Computed values

Q: What does DFT-r2SCAN give for Ti$_4$In$_2$NO (space group P$\bar{3}$m1)?
A: The density of states at the Fermi level is 0.620 states/eV per atom.

Q: What does DFT-r2SCAN give for BiCo$_6$InN$_2$ (space group P4/mmm)?
A: The calculated band gap is 0.0 eV.

Task: estimate the GLLB-SC result for KTaO$_3$ (space group R$\bar{3}$).
Answer: hole effective mass m$_h$* harmonically averaged over directions 2.638 m_e

Q: What does GFN1-xTB (tight binding) give for Si$_5$CGe$_4$ (space group Imm2)?
A: The lowest ω$_{opt}$(Γ) (< 0 if imaginary) is 74.20 cm-1.